Calculated properties

Crystal, Space group, Theory, Result
tetragonal CdMgTe4Zn2, I-4, PBEsol, long-wavelength index of refraction (isotropic average) 2.827
Al7P3As4, R3m, PBEsol, long-wavelength index of refraction (isotropic average) 2.994
trigonal Ba3Ga2O9W, P-3m1, PBEsol, long-wavelength index of refraction (isotropic average) 2.264; signed birefringence (n_ε − n_ω) 0.004
trigonal AgS2Y, P3m1, PBEsol, long-wavelength index of refraction (isotropic average) 2.733; signed birefringence (n_ε − n_ω) -0.027
rhombohedral BScSe3, R-3c, PBEsol, long-wavelength index of refraction (isotropic average) 3.096
monoclinic AlB2InN4, Pm, PBEsol, long-wavelength index of refraction (isotropic average) 2.434
Sc4InN5, I4/m, PBEsol, long-wavelength index of refraction (isotropic average) 3.168
BaScS2F, P4/mmm, PBEsol, long-wavelength index of refraction (isotropic average) 2.490
orthorhombic Be4CdSSe4, Imm2, PBEsol, long-wavelength index of refraction (isotropic average) 2.509
tetragonal Ga2O6Sr3, I4/mmm, PBEsol, long-wavelength index of refraction (isotropic average) 2.052; signed birefringence (n_ε − n_ω) -0.100
Mg2ZrO4, C2/m, PBEsol, long-wavelength index of refraction (isotropic average) 1.875
TiSi2C3, P63mc, PBEsol, long-wavelength index of refraction (isotropic average) 3.376
BaAl2TiO6, R-3, PBEsol, long-wavelength index of refraction (isotropic average) 1.927; signed birefringence (n_ε − n_ω) -0.142
orthorhombic GeO8SnZr2, Cmmm, PBEsol, long-wavelength index of refraction (isotropic average) 2.198
half-Heusler AsCoTi, -, PBEsol, long-wavelength index of refraction (isotropic average) 4.356; signed birefringence (n_ε − n_ω) 0.000
tetragonal AlCuMg2Se4, I-42m, PBEsol, long-wavelength index of refraction (isotropic average) 2.513